CHCHCHCHCH(ads) on Rh(111) by rev-vdW-DF2 => net adsorbate charge (Bader partitioning of the electron density) -0.42 e, ΔΦ upon adsorption (1 adsorbate per 1.01 nm²) -0.87 eV, highest harmonic wavenumber of the adsorbate 3055 cm^-1
CCHCH<sub>2</sub>CCCH<sub>2</sub>CH<sub>2</sub>CHO(ads) on Ir(211) by rev-vdW-DF2 => net adsorbate charge (Bader partitioning of the electron density) -1.01 e, ΔΦ upon adsorption (1 adsorbate per 1.09 nm²) -0.76 eV, highest harmonic wavenumber of the adsorbate 3016 cm^-1
SiCl<sub>4</sub> on the Si(100)-(2×1):Br surface, one Br on every dimer atom, adsorbed as the whole molecule, 0.85 per square nanometre by r²SCAN+rVV10 => Bader net charge on the adsorbed molecule or its fragments -0.01 e, vacuum level shift upon adsorption 0.00 eV
SiH<sub>3</sub>SiH<sub>2</sub> adsorbed on the Mo(110) surface precovered with 7.1 × 10^14 F atoms/cm², slab area 1.12 × 10⁻¹⁴ cm² per cell by rev-vdW-DF2 (remark: the layer rearranges into a higher form than its reference, and a lower one may exist; an adsorbate has partly split) => net adsorbate charge (Bader partitioning of the electron density) -0.74 e, ΔΦ<sub>ads</sub> -0.32 eV, highest harmonic wavenumber of the adsorbate 2147 cm^-1
CH<sub>3</sub>C(CH)CH<sub>2</sub> adsorbed on Al<sub>3</sub>Sc(111) exposing both Al and Sc atoms by rev-vdW-DF2 => net adsorbate charge (Bader partitioning of the electron density) -1.59 e, ΔΦ upon adsorption (1 adsorbate per 1.16 nm²) -0.45 eV, highest harmonic wavenumber of the adsorbate 3019 cm^-1
SiH<sub>2</sub>I<sub>2</sub> on clean C54-TiSi<sub>2</sub>(001), adsorbed as the whole molecule, 0.64 per square nanometre by r²SCAN+rVV10 (remark: the thin slab distorts; the surface is metastable, as it has a lower form; at best metastable, as a reacted form is lower in r2SCAN+rVV10) => Bader net charge on the adsorbed molecule or its fragments -0.15 e, change in work function on adsorption (ΔΦ) -0.40 eV
Ru(CH2CHCH2)(CH2CHCH) adsorbed on Ru(0001) by rev-vdW-DF2 => net adsorbate charge (Bader partitioning of the electron density) -0.59 e, ΔΦ upon adsorption (1 adsorbate per 1.02 nm²) -1.06 eV, highest harmonic wavenumber of the adsorbate 3074 cm^-1
SiHI<sub>2</sub> adspecies on the Si termination of tetragonal MoSi<sub>2</sub>(112) by rev-vdW-DF2 (remark: some starts fell apart, so it may be short-lived) => net adsorbate charge (Bader partitioning of the electron density) -0.19 e, ΔΦ upon adsorption (1 adsorbate per 1.24 nm²) 0.21 eV, highest harmonic wavenumber of the adsorbate 2118 cm^-1
Ti(N(CH3)2)2CpN adsorbed on N/Ti-terminated TiN(100) by rev-vdW-DF2 => net adsorbate charge (Bader partitioning of the electron density) -1.20 e, ΔΦ upon adsorption (1 adsorbate per 1.34 nm²) 0.67 eV, highest harmonic wavenumber of the adsorbate 3125 cm^-1
Mo(CO)6 adsorbed on hydroxylated bixbyite Y2O3(111), with 3.1 bridging OH per nm², coverage 0.52 per nm², intact by r²SCAN+rVV10 (remark: a bond of the surface opens) => Bader net charge on the adsorbed molecule or its fragments -0.43 e, vacuum level shift upon adsorption 0.96 eV
CH<sub>2</sub>CHCC adsorbed on CoAl(110) exposing both Al and Co atoms by rev-vdW-DF2 => net adsorbate charge (Bader partitioning of the electron density) -1.39 e, ΔΦ upon adsorption (1 adsorbate per 0.91 nm²) -0.48 eV, highest harmonic wavenumber of the adsorbate 3038 cm^-1
EtOH adsorbed on W(110), with half a layer of O in threefold hollows (2×1), coverage 0.88 per nm², intact by r²SCAN+rVV10 => Bader net charge on the adsorbed molecule or its fragments 0.06 e, change in work function on adsorption (ΔΦ) -1.09 eV